First-principles data

Within scalar-relativistic r2SCAN, an isolated system of one neutral zinc atom and one neutral thallium atom (for the lowest-energy unrestricted determinant found) (remark: spin-contaminated, so the true ground state's may differ) is found to have a number of excess majority-spin electrons at a distance of 0.4 Å of 1. an isolated system of one neutral iodine atom and one neutral gold atom (for the lowest-energy unrestricted determinant found) was studied in scalar-relativistic ωB97M-V (remark: unlike r2SCAN's), where its number of excess majority-spin electrons at a distance of 0.6 Å equals 2, its number of excess majority-spin electrons at a distance of 0.7 Å equals 2 and its number of excess majority-spin electrons at a distance of 0.9 Å equals 2. an isolated system of one neutral fluorine atom and one neutral iodine atom (for the lowest-energy unrestricted determinant found) was studied in scalar-relativistic r2SCAN, where its number of excess majority-spin electrons at a distance of 0.5 Å equals 0.00, its number of excess majority-spin electrons at a distance of 0.6 Å equals 0.00, its number of excess majority-spin electrons at a distance of 0.7 Å equals 0.00, its number of excess majority-spin electrons at a distance of 0.8 Å equals 0.00, its number of excess majority-spin electrons at a distance of 0.9 Å equals 0.00 and its number of excess majority-spin electrons at a distance of 1 Å equals 0.00. an isolated system of one neutral vanadium atom and one neutral iridium atom (for the lowest-energy unrestricted determinant found) was studied in scalar-relativistic MP2 (remark: less sure, as one determinant describes the pair poorly; unlike r2SCAN's), where its number of excess majority-spin electrons at a distance of 1.8 Å equals 0.00. Within scalar-relativistic r2SCAN, an isolated system of one neutral titanium atom and one neutral platinum atom (for the lowest-energy unrestricted determinant found) is found to have a number of excess majority-spin electrons at a distance of 0.7 Å of 2, a number of excess majority-spin electrons at a distance of 0.8 Å of 2, a number of excess majority-spin electrons at a distance of 0.9 Å of 2, a number of excess majority-spin electrons at a distance of 1 Å of 2, a number of excess majority-spin electrons at a distance of 1.1 Å of 2 and a number of excess majority-spin electrons at a distance of 1.2 Å of 2. an isolated system of one neutral boron atom and one neutral nickel atom (for the lowest-energy unrestricted determinant found) was studied in scalar-relativistic PBE0 (remark: unlike r2SCAN's), where its number of excess majority-spin electrons at a distance of 0.25 Å equals 1 and its number of excess majority-spin electrons at a distance of 0.3 Å equals 1. an isolated system of one neutral fluorine atom and one neutral iron atom (for the lowest-energy unrestricted determinant found) was studied in scalar-relativistic r2SCAN, where its number of excess majority-spin electrons at a distance of 0.9 Å equals 3, its number of excess majority-spin electrons at a distance of 1 Å equals 3, its number of excess majority-spin electrons at a distance of 1.1 Å equals 3, its number of excess majority-spin electrons at a distance of 1.2 Å equals 3, its number of excess majority-spin electrons at a distance of 1.3 Å equals 3 and its number of excess majority-spin electrons at a distance of 1.4 Å equals 3. Within scalar-relativistic r2SCAN, an isolated pair of neutral K and La atoms (lowest electronic state found, spin-unrestricted) (remark: spin-contaminated, so the true ground state's may differ) is found to have a number of excess majority-spin electrons at a distance of 0.35 Å of 2, a number of excess majority-spin electrons at a distance of 0.4 Å of 0.00, a number of excess majority-spin electrons at a distance of 1.5 Å of 0.00, a number of excess majority-spin electrons at a distance of 1.6 Å of 2, a number of excess majority-spin electrons at a distance of 2.8 Å of 2 and a number of excess majority-spin electrons at a distance of 3 Å of 2. an isolated system of one neutral molybdenum atom and one neutral tungsten atom (for the lowest-energy unrestricted determinant found) was studied in scalar-relativistic r2SCAN, where its number of excess majority-spin electrons at a distance of 1.5 Å equals 0.00, its number of excess majority-spin electrons at a distance of 1.6 Å equals 0.00 and its number of excess majority-spin electrons at a distance of 1.8 Å equals 0.00. an isolated system of one neutral zirconium atom and one neutral barium atom (for the lowest-energy unrestricted determinant found) was studied in scalar-relativistic r2SCAN, where its number of excess majority-spin electrons at a distance of 1.5 Å equals 4, its number of excess majority-spin electrons at a distance of 1.6 Å equals 4, its number of excess majority-spin electrons at a distance of 1.8 Å equals 4, its number of excess majority-spin electrons at a distance of 2 Å equals 4, its number of excess majority-spin electrons at a distance of 2.2 Å equals 6 and its number of excess majority-spin electrons at a distance of 2.4 Å equals 6. Within scalar-relativistic LDA, an isolated pair of neutral Sr and Y atoms (lowest electronic state found, spin-unrestricted) (remark: unlike r2SCAN's) is found to have a number of excess majority-spin electrons at a distance of 0.6 Å of 1, a number of excess majority-spin electrons at a distance of 0.7 Å of 1, a number of excess majority-spin electrons at a distance of 1 Å of 1, a number of excess majority-spin electrons at a distance of 2.2 Å of 1, a number of excess majority-spin electrons at a distance of 2.8 Å of 3 and a number of excess majority-spin electrons at a distance of 3 Å of 3. Within scalar-relativistic r2SCAN, an isolated pair of neutral Zn and Zr atoms (lowest electronic state found, spin-unrestricted) is found to have a number of excess majority-spin electrons at a distance of 0.7 Å of 4, a number of excess majority-spin electrons at a distance of 0.8 Å of 4, a number of excess majority-spin electrons at a distance of 0.9 Å of 4, a number of excess majority-spin electrons at a distance of 1 Å of 4, a number of excess majority-spin electrons at a distance of 1.1 Å of 4 and a number of excess majority-spin electrons at a distance of 1.2 Å of 4. Within scalar-relativistic Hartree-Fock, an isolated system of one neutral lithium atom and one neutral chromium atom (for the lowest-energy unrestricted determinant found) (remark: unlike r2SCAN's) is found to have a number of excess majority-spin electrons at a distance of 0.2 Å of 1, a number of excess majority-spin electrons at a distance of 0.25 Å of 1, a number of excess majority-spin electrons at a distance of 1 Å of 5 and a number of excess majority-spin electrons at a distance of 1.1 Å of 5. an isolated system of one neutral copper atom and one neutral barium atom (for the lowest-energy unrestricted determinant found) was studied in scalar-relativistic r2SCAN, where its number of excess majority-spin electrons at a distance of 0.3 Å equals 1, its number of excess majority-spin electrons at a distance of 0.35 Å equals 1, its number of excess majority-spin electrons at a distance of 0.4 Å equals 1, its number of excess majority-spin electrons at a distance of 0.45 Å equals 3, its number of excess majority-spin electrons at a distance of 0.5 Å equals 5 and its number of excess majority-spin electrons at a distance of 0.6 Å equals 3. Within scalar-relativistic ωB97M-V, an isolated system of one neutral aluminum atom and one neutral cadmium atom (for the lowest-energy unrestricted determinant found) (remark: unlike r2SCAN's) is found to have a number of excess majority-spin electrons at a distance of 1.4 Å of 1 and a number of excess majority-spin electrons at a distance of 1.5 Å of 1. an isolated system of one neutral molybdenum atom and one neutral thallium atom (for the lowest-energy unrestricted determinant found) was studied in scalar-relativistic LDA (remark: unlike r2SCAN's), where its number of excess majority-spin electrons at a distance of 2 Å equals 3. Within scalar-relativistic CCSD(T), an isolated system of one neutral beryllium atom and one neutral potassium atom (for the lowest-energy unrestricted determinant found) (remark: unlike r2SCAN's) is found to have a number of excess majority-spin electrons at a distance of 0.7 Å of 1, a number of excess majority-spin electrons at a distance of 1.1 Å of 1, a number of excess majority-spin electrons at a distance of 1.2 Å of 1, a number of excess majority-spin electrons at a distance of 1.3 Å of 1, a number of excess majority-spin electrons at a distance of 1.4 Å of 1 and a number of excess majority-spin electrons at a distance of 1.5 Å of 1. Within scalar-relativistic Hartree-Fock, an isolated system of one neutral scandium atom and one neutral gold atom (for the lowest-energy unrestricted determinant found) (remark: unlike r2SCAN's) is found to have a number of excess majority-spin electrons at a distance of 0.3 Å of 0.00 and a number of excess majority-spin electrons at a distance of 0.45 Å of 4. Within scalar-relativistic LDA, an isolated system of one neutral zirconium atom and one neutral bismuth atom (for the lowest-energy unrestricted determinant found) (remark: unlike r2SCAN's) is found to have a number of excess majority-spin electrons at a distance of 0.4 Å of 1, a number of excess majority-spin electrons at a distance of 1.8 Å of 1 and a number of excess majority-spin electrons at a distance of 2 Å of 1. an isolated system of one neutral potassium atom and one neutral molybdenum atom (for the lowest-energy unrestricted determinant found) was studied in scalar-relativistic PBE0 (remark: unlike r2SCAN's), where its number of excess majority-spin electrons at a distance of 1.8 Å equals 3. an isolated system of one neutral germanium atom and one neutral ruthenium atom (for the lowest-energy unrestricted determinant found) was studied in scalar-relativistic MP2 (remark: unlike r2SCAN's), where its number of excess majority-spin electrons at a distance of 1.5 Å equals 0.00, its number of excess majority-spin electrons at a distance of 1.6 Å equals 0.00 and its number of excess majority-spin electrons at a distance of 1.8 Å equals 0.00. an isolated system of one neutral iron atom and one neutral tin atom (for the lowest-energy unrestricted determinant found) was studied in scalar-relativistic r2SCAN (remark: spin-contaminated, so the true ground state's may differ), where its number of excess majority-spin electrons at a distance of 2.2 Å equals 2. an isolated system of one neutral nickel atom and one neutral tin atom (for the lowest-energy unrestricted determinant found) was studied in scalar-relativistic ωB97M-V (remark: unlike r2SCAN's), where its number of excess majority-spin electrons at a distance of 0.35 Å equals 0.00 and its number of excess majority-spin electrons at a distance of 2.2 Å equals 2. an isolated system of one neutral lithium atom and one neutral magnesium atom (for the lowest-energy unrestricted determinant found) was studied in scalar-relativistic ωB97M-V (remark: unlike r2SCAN's), where its number of excess majority-spin electrons at a distance of 0.07 Å equals 1, its number of excess majority-spin electrons at a distance of 0.1 Å equals 1, its number of excess majority-spin electrons at a distance of 0.125 Å equals 1 and its number of excess majority-spin electrons at a distance of 0.15 Å equals 1.